Simulation summary

At the r2SCAN+rVV10 level, monoclinic ordered CuGaTe₁.₅S₀.₅ in C2, No. 5 shows a Cu 3d orbital occupancy per atom of 9.8, a centroid of the occupied Cu 3d PDOS (E_VBM = 0) of -2.30 eV, a Ga 4s orbital occupancy per atom of 1.1, a centroid of the occupied Ga 4s PDOS (E_VBM = 0) of -7.65 eV, a Ga 4p orbital occupancy per atom of 1.8 and a Te 5s orbital occupancy per atom of 1.7.

According to r²SCAN, AgGa6Sn in P-1 has a Sn 5s orbital occupancy per atom of 1.4, an occupied Sn 5s band center relative to the Fermi level of -6.64 eV, a Sn 5p orbital occupancy per atom of 2.2 and an occupied Sn 5p band center relative to the Fermi level of -3.56 eV.

According to r²SCAN, orthorhombic TaRhB₂ (tantalum rhodium boride) in Pnma, No. 62 has a Ta 5d orbital occupancy per atom of 3.8, an occupied Ta 5d band center relative to the Fermi level of -3.79 eV, a Rh 4d orbital occupancy per atom of 8.1, an occupied Rh 4d band center relative to the Fermi level of -3.63 eV, a B 2p orbital occupancy per atom of 2.5 and an occupied B 2p band center relative to the Fermi level of -5.22 eV.

According to r²SCAN, orthorhombic Ba-Cu-In compound BaCuIn₄ in Cmcm, No. 63 has a Ba 5p orbital occupancy per atom of 5.9, an occupied Ba 5p band center relative to the Fermi level of -13.66 eV, a Cu 3d orbital occupancy per atom of 9.7, an occupied Cu 3d band center relative to the Fermi level of -3.28 eV, an In 5s orbital occupancy per atom of 1.3 and an occupied In 5s band center relative to the Fermi level of -5.16 eV.

According to r²SCAN, cubic Mg-Cu compound MgCu₃ in Pm-3m, No. 221 has a Cu 3d orbital occupancy per atom of 9.8 and an occupied Cu 3d band center relative to the Fermi level of -3.20 eV.

According to r²SCAN, orthorhombic Sc-Zr-In compound Sc₃Zr₃In₂ in Pmmm, No. 47 has an In 5p orbital occupancy per atom of 2.7 and an occupied In 5p band center relative to the Fermi level of -2.18 eV.

According to r²SCAN, monoclinic TlV₂O₆ (thallium vanadium oxide) in C2/m, No. 12 has an O 2p orbital occupancy per atom of 4.7 and an occupied O 2p band center relative to the Fermi level of -4.07 eV.

According to r²SCAN, monoclinic CaCF in C2/m, No. 12 has a C 2p orbital occupancy per atom of 3.1, a centroid of the occupied C 2p PDOS (E_VBM = 0) of -1.07 eV, a F 2p orbital occupancy per atom of 5.8 and a centroid of the occupied F 2p PDOS (E_VBM = 0) of -3.93 eV.

According to r²SCAN, hexagonal La-Rh-Pt-In compound La₃RhPt₂In₃ in P-62m, No. 189 has a La 5d orbital occupancy per atom of 2.1, an occupied La 5d band center relative to the Fermi level of -2.53 eV, a La 4f orbital occupancy per atom of 0.2, an occupied La 4f band center relative to the Fermi level of -1.89 eV, a Rh 4d orbital occupancy per atom of 8.4 and an occupied Rh 4d band center relative to the Fermi level of -2.10 eV.

At the r²SCAN level, tetragonal Mg-Ag-In compound Mg₃Ag₇In₂ in I4/mmm, No. 139 shows an Ag 4d orbital occupancy per atom of 9.8, an occupied Ag 4d band center relative to the Fermi level of -5.31 eV, an In 5s orbital occupancy per atom of 1.5, an occupied In 5s band center relative to the Fermi level of -6.12 eV, an In 5p orbital occupancy per atom of 3.2 and an occupied In 5p band center relative to the Fermi level of -3.06 eV.

According to r²SCAN, hexagonal Ni-Cu compound NiCu₃ in P6₃/mmc, No. 194 has a Ni 3d orbital occupancy per atom of 9.0, an occupied Ni 3d band center relative to the Fermi level of -1.30 eV, a Cu 3d orbital occupancy per atom of 9.8 and an occupied Cu 3d band center relative to the Fermi level of -2.92 eV.

According to r2SCAN+rVV10, triclinic C₁₂H₁₉N₃O₂ in P-1, No. 2 has a C 2p orbital occupancy per atom of 2.7, a centroid of the occupied C 2p PDOS (E_VBM = 0) of -4.75 eV, a H 1s orbital occupancy per atom of 0.6, a centroid of the occupied H 1s PDOS (E_VBM = 0) of -4.60 eV, an O 2p orbital occupancy per atom of 4.6 and a centroid of the occupied O 2p PDOS (E_VBM = 0) of -3.23 eV.

According to r²SCAN, tetragonal Y-Pd-Zn compound Y₂PdZn in P4/mmm, No. 123 has an Y 4d orbital occupancy per atom of 2.2, an occupied Y 4d band center relative to the Fermi level of -2.01 eV, a Pd 4d orbital occupancy per atom of 9.3, an occupied Pd 4d band center relative to the Fermi level of -3.30 eV, a Zn 3d orbital occupancy per atom of 9.9 and an occupied Zn 3d band center relative to the Fermi level of -7.31 eV.

At the r²SCAN level, rhombohedral Na₂Pd₃Si (sodium palladium silicide) in R-3m, No. 166 shows a Pd 4d orbital occupancy per atom of 9.4, an occupied Pd 4d band center relative to the Fermi level of -2.87 eV, a Si 3p orbital occupancy per atom of 2.9 and an occupied Si 3p band center relative to the Fermi level of -3.31 eV.

According to r2SCAN+rVV10, tetragonal Ca₅Bi₃O (calcium bismuth oxide) in I4/mcm, No. 140 has a Bi 6s orbital occupancy per atom of 1.8, an occupied Bi 6s band center relative to the Fermi level of -10.39 eV, a Bi 6p orbital occupancy per atom of 4.7, an occupied Bi 6p band center relative to the Fermi level of -1.82 eV, an O 2p orbital occupancy per atom of 5.4 and an occupied O 2p band center relative to the Fermi level of -4.01 eV.

According to r²SCAN, Pd3Se2S in P42/mbc has a Pd 4d orbital occupancy per atom of 9.0, a centroid of the occupied Pd 4d PDOS (E_VBM = 0) of -2.33 eV, a Se 4p orbital occupancy per atom of 4.3, a centroid of the occupied Se 4p PDOS (E_VBM = 0) of -3.31 eV, a S 3p orbital occupancy per atom of 4.4 and a centroid of the occupied S 3p PDOS (E_VBM = 0) of -3.64 eV.

At the r²SCAN level, monoclinic La₂Ti₂O₇ shows an O 2p orbital occupancy per atom of 4.8 and a centroid of the occupied O 2p PDOS (E_VBM = 0) of -1.88 eV.

According to r²SCAN, La12Fe6Ga in Im-3 has a Ga 4s orbital occupancy per atom of 1.3, an occupied Ga 4s band center relative to the Fermi level of -5.76 eV, a Ga 4p orbital occupancy per atom of 2.3 and an occupied Ga 4p band center relative to the Fermi level of -1.16 eV.

At the r²SCAN level, Sc2ZrRu5B2 in P4/mbm shows a B 2p orbital occupancy per atom of 2.4 and an occupied B 2p band center relative to the Fermi level of -3.89 eV.

According to r²SCAN, orthorhombic Ag-Zn-Al compound Ag₂ZnAl in Pmm2, No. 25 has an Ag 4d orbital occupancy per atom of 9.8, an occupied Ag 4d band center relative to the Fermi level of -5.46 eV, a Zn 3d orbital occupancy per atom of 10, an occupied Zn 3d band center relative to the Fermi level of -7.75 eV, an Al 3p orbital occupancy per atom of 2.7 and an occupied Al 3p band center relative to the Fermi level of -3.89 eV.

At the r²SCAN level, trigonal Mo-Re-Be compound Mo₃ReBe₈ in P3m1, No. 156 shows a Mo 4d orbital occupancy per atom of 5.1, an occupied Mo 4d band center relative to the Fermi level of -2.72 eV, a Re 5d orbital occupancy per atom of 5.7 and an occupied Re 5d band center relative to the Fermi level of -3.12 eV.

According to r²SCAN, cubic Ac₂Sn₂O₇ (actinium tin oxide) in Fd-3m, No. 227 has a Sn 5p orbital occupancy per atom of 0.9, a centroid of the occupied Sn 5p PDOS (E_VBM = 0) of -3.01 eV, an O 2p orbital occupancy per atom of 4.9 and a centroid of the occupied O 2p PDOS (E_VBM = 0) of -1.53 eV.

At the r2SCAN+U level, orthorhombic CsCeMnO₃ (cesium cerium manganese oxide) in Cmcm, No. 63 shows a Mn 3d orbital occupancy per atom of 5.2, a centroid of the occupied Mn 3d PDOS (E_VBM = 0) of -4.45 eV, an O 2p orbital occupancy per atom of 5.0 and a centroid of the occupied O 2p PDOS (E_VBM = 0) of -4.21 eV.

According to r²SCAN, PrMgSn in I4/mmm has a Pr 5d orbital occupancy per atom of 2.4, an occupied Pr 5d band center relative to the Fermi level of -1.53 eV, a Sn 5s orbital occupancy per atom of 1.5, an occupied Sn 5s band center relative to the Fermi level of -7.23 eV, a Sn 5p orbital occupancy per atom of 3.4 and an occupied Sn 5p band center relative to the Fermi level of -1.84 eV.